r2SCAN meta-GGA run on alpha-disodium disulfide, bromine atom occupying a sulfur lattice site (Br_S) (site 2 of 2), 5.56% Br doping finished: theoretical largest spacing between adjacent energy levels near the Fermi level = 1.374 eV, theoretical energy separation between the highest filled and lowest empty states = 0.000 eV
HSE06@PBE run on Lu2CaS4 (I41/amd), Zn substituting for Ca, 1 in 4 finished: theoretical largest spacing between adjacent energy levels near the Fermi level = 3.498 eV, theoretical energy separation between the highest filled and lowest empty states = 3.498 eV